First-principles data

crystal & symmetry & functional & magnetic moment [μB/atom] \\
\hline
tetragonal KBBr₄ & I4₁/a, tetragonal & r2SCAN+rVV10 & 0.00 \\
monoclinic Tc₆Sn₂Sb₃As₉ & C2, monoclinic & r2SCAN+rVV10 & 0.00 \\
C15 MgZn₂ & - & PBEsol & 0.00 \\
monoclinic RaPoO₃ & P2₁/c, monoclinic & r2SCAN+rVV10 & 0.00 \\